First-principles data

Q: What does PET-MAD-S 1.6 (machine-learned potential) give for an atomically thin sheet of ZrYCl₂?
A: The lowest optical-branch frequency at the BZ center (negative for an imaginary mode) is 69.28 cm-1.

Q: What does GFN1-xTB (tight binding) give for a sheet of WMoS2Se2 (+3.2% uniaxial strain along a shortest lattice vector)?
A: The lowest optical-branch frequency at the BZ center (negative for an imaginary mode) is 93.81 cm-1.

Task: estimate the PET-OMat-S (machine-learned potential) result for a sheet of FeTe.
Answer: lowest optical-branch frequency at the BZ center (negative for an imaginary mode) 82.74 cm-1

Q: What does GFN1-xTB (tight binding) give for Ga₂InN₃ (I4̄m2, #119)?
A: The lowest optical-branch frequency at the BZ center (negative for an imaginary mode) is 89.19 cm-1.

Q: What does r²SCAN give for AlGaNP (Pmm2, #25)?
A: The lowest optical-branch frequency at the BZ center (negative for an imaginary mode) is 155.6 cm-1.

Q: What does PET-OMat-S (machine-learned potential) give for TaScO₄ (P4̄m2, #115)?
A: The lowest optical-branch frequency at the BZ center (negative for an imaginary mode) is -118.7 cm-1.

Q: What does PET-OMat-S (machine-learned potential) give for Pd₂EuAs₂ (P4/mmm, #123)?
A: The lowest optical-branch frequency at the BZ center (negative for an imaginary mode) is 79.82 cm-1.

Task: estimate the GFN1-xTB (tight binding) result for a sheet of CuBr (on the lattice of CuI).
Answer: lowest optical-branch frequency at the BZ center (negative for an imaginary mode) 29.62 cm-1

Q: What does PET-OMAD-S (machine-learned potential) give for YScAlN3 (Imm2)?
A: The lowest optical-branch frequency at the BZ center (negative for an imaginary mode) is -213.8 cm-1.

Task: estimate the PBEsol result for RuSi2 (Fm-3m) (on the lattice of CoSi2).
Answer: lowest optical-branch frequency at the BZ center (negative for an imaginary mode) 392.0 cm-1

Task: estimate the LDA result for chalcopyrite AlAgSe₂ (on the lattice of AgGaSe2).
Answer: lowest optical-branch frequency at the BZ center (negative for an imaginary mode) 17.61 cm-1

Task: estimate the PET-OMAD-S (machine-learned potential) result for Zr3Ni3Sb4 (I-43d) (at 5 GPa).
Answer: lowest optical-branch frequency at the BZ center (negative for an imaginary mode) 82.36 cm-1

Task: estimate the PBEsol result for WMoN2 (Pmm2) (+0.75% uniaxial strain along [010]).
Answer: lowest optical-branch frequency at the BZ center (negative for an imaginary mode) 101.1 cm-1

Q: What does MACE-MPA-0+D3(BJ) (machine-learned potential) give for ordered Zr₀.₅Ti₀.₅S₂ (P3̄m1, #164) (-2.4% biaxial strain in the (0001) plane)?
A: The lowest optical-branch frequency at the BZ center (negative for an imaginary mode) is 26.46 cm-1.

Q: What does PBE give for AgP₂ (P2₁/c, #14) (+3% shear strain between [001] and [010])?
A: The lowest optical-branch frequency at the BZ center (negative for an imaginary mode) is 50.23 cm-1.

Task: estimate the Stillinger-Weber (force field) result for Cd₅Hg₂S₆Te (R3m, #160).
Answer: lowest optical-branch frequency at the BZ center (negative for an imaginary mode) 29.23 cm-1